Computed values

* elementary step HCHO* ⟶ CH₂* + O* on a Ru(0001) surface precovered with hexafluoroacetylacetonate at 1.3 nm⁻², 1.59 nm² cell, hfac: hexafluoroacetylacetonate: harmonic transition-state theory on RPBE//rev-vdW-DF2 (remark: any barrier to entering the layer is left out) log10 of the reactive sticking coefficient at 300 °C, neglecting site blocking by the layer -7.2